| Crystal | Symmetry | Case | Functional | Average volume per atom [Å^3/atom] |
|---|---|---|---|---|
| Al$_5$GaP$_4$As$_2$ | Cm, no. 8 | (001) in-plane biaxial strain of +2% | LDA | 21.2 |
| LaAgGa2Al | I-4m2 | - | BEEF-vdW | 21.1 |